Simulation summary

We ran BLYP on Rb2SeBr4 [I4/mmm] and found that its minimum optical phonon frequency ω_min at the Γ point (imaginary modes negative) is 30.60 cm-1, its orientationally averaged electronic relative permittivity ε_r,∞ is 3.013, its directionally averaged long-wavelength refractive index is 1.736 and its optical birefringence (extraordinary minus ordinary) is -0.354.

We ran HSE06 on Mn2NiPt9 [P-3m1] (+0.8% biaxial strain in the (0001) plane) and found that its magnetic moment is 1.04 Bohr magnetons per atom.